| crystal | space group | system | method | mean electron effective mass [electron masses] |
|---|---|---|---|---|
| GaIn₃Te₄ | Pm, No. 6 | 2D slab, 3-layer slab | PBE+D3(BJ) | 0.13 |